First-principles data

Compound & Symmetry & Case & Method & Remark & Result \\
\hline
V2SnPt2Se10 & #8 & ultrathin sheet, 1-layer slab & r2SCAN+D3(BJ) & - & near-Fermi-level density of states (DOS, window half-width ≈ 0.2 eV) 0.286 states/eV per atom; spin polarization near EF 53.20 %; largest local spin magnetic moment μ_spin 1.460 μB \\
YbIn3 & #221 & - & HSE06 & - & near-Fermi-level density of states (DOS, window half-width ≈ 0.2 eV) 0.329 states/eV per atom; average Fermi velocity 11.02 10⁵ m/s \\
Sc5Bi4Se & #139 & - & r2SCAN+SOC & - & near-Fermi-level density of states (DOS, window half-width ≈ 0.2 eV) 0.312 states/eV per atom \\
Pd7Cu4Ga & P-3m1 & (10-10) surface, 11.0 Å film & HISS & - & near-Fermi-level density of states (DOS, window half-width ≈ 0.2 eV) 0.251 states/eV per atom \\
La2AgCu & #31 & (100) surface, 7.0 Å thick film & HISS+SOC & - & near-Fermi-level density of states (DOS, window half-width ≈ 0.2 eV) 0.762 states/eV per atom \\
TiRu2Si & Fm-3m & - & LDA & - & near-Fermi-level density of states (DOS, window half-width ≈ 0.2 eV) 0.036 states/eV per atom \\
MgCu2In & - & (110)-oriented film, about 11 Å thick, with silver in place of the outermost copper & HSE06 & - & near-Fermi-level density of states (DOS, window half-width ≈ 0.2 eV) 0.259 states/eV per atom \\
K2TcCl6 & - & (111)-oriented film, about 11 Å thick, with cesium in place of the outermost potassium & r²SCAN & - & near-Fermi-level density of states (DOS, window half-width ≈ 0.2 eV) 1.353 states/eV per atom \\
RhGaO4 & #109 & (110) surface, 11.2 Å thick film & OFR2 & - & near-Fermi-level density of states (DOS, window half-width ≈ 0.2 eV) 0.597 states/eV per atom \\
TiCo6Al5 & #65 & (010) surface, 18.1 Å thick film & PBEsol & - & near-Fermi-level density of states (DOS, window half-width ≈ 0.2 eV) 0.577 states/eV per atom \\
Ti3Zn2Ga & #65 & - & r²SCAN & - & near-Fermi-level density of states (DOS, window half-width ≈ 0.2 eV) 0.864 states/eV per atom \\
LaCuIn2 & - & (001)-oriented film, ca. 11 Å thick, in the ordered crystal's own setting & v2-sregTM & - & near-Fermi-level density of states (DOS, window half-width ≈ 0.2 eV) 0.698 states/eV per atom \\
VRuCoGa & #216 & - & LDA & - & near-Fermi-level density of states (DOS, window half-width ≈ 0.2 eV) 1.052 states/eV per atom; average Fermi velocity 1.693 10⁵ m/s; spin polarization near EF 61.94 %; largest local spin magnetic moment μ_spin 0.606 μB \\
Sc2ZrO & P63/mmc & - & LDA & - & near-Fermi-level density of states (DOS, window half-width ≈ 0.2 eV) 0.811 states/eV per atom \\
PtCu2 & #164 & - & r²SCAN & - & near-Fermi-level density of states (DOS, window half-width ≈ 0.2 eV) 0.352 states/eV per atom \\
HfTi2C3 & #139 & - & PBEsol & - & near-Fermi-level density of states (DOS, window half-width ≈ 0.2 eV) 0.141 states/eV per atom; Hill shear modulus 183.9 GPa; aggregate Young's modulus Y (VRH) 444.6 GPa; elastic stiffness constant C11 496.3 GPa; elastic stiffness constant C12 150.3 GPa; elastic stiffness constant C13 112.1 GPa \\
MgYAu2Zn2 & #164 & (11-20) surface, 4.4 Å thick film & LDA & - & near-Fermi-level density of states (DOS, window half-width ≈ 0.2 eV) 0.663 states/eV per atom \\
Y2NiZn & #123 & - & HSE06 & - & near-Fermi-level density of states (DOS, window half-width ≈ 0.2 eV) 0.463 states/eV per atom; average Fermi velocity 5.852 10⁵ m/s \\
Co2PtNi3 & #38 & (010) surface, 5.1 Å thick film & optPBE-vdW & - & near-Fermi-level density of states (DOS, window half-width ≈ 0.2 eV) 1.512 states/eV per atom; spin polarization near EF -78.64 %; largest local spin magnetic moment μ_spin 1.955 μB \\
Co4Pt3 & I4/mmm & - & r²SCAN & - & near-Fermi-level density of states (DOS, window half-width ≈ 0.2 eV) 0.787 states/eV per atom; spin polarization near EF -61.39 %; largest local spin magnetic moment μ_spin 2.076 μB \\
GdTe3 & Cmcm & sheet, 1 layer & r2SCAN+D3(BJ) & doubtful & near-Fermi-level density of states (DOS, window half-width ≈ 0.2 eV) 0.228 states/eV per atom; spin polarization near EF 0.70 % \\
Mg2LaInSi & I4mm & (100) surface, 4.4 Å film & mBEEF & - & near-Fermi-level density of states (DOS, window half-width ≈ 0.2 eV) 0.476 states/eV per atom \\
Au2AgZn & - & (110)-oriented film, with a thickness of about 10 Å & r²SCAN & doubtful & near-Fermi-level density of states (DOS, window half-width ≈ 0.2 eV) 0.215 states/eV per atom \\
Sc4TiIr5 & #123 & - & r2SCAN+SOC & doubtful & near-Fermi-level density of states (DOS, window half-width ≈ 0.2 eV) 0.422 states/eV per atom \\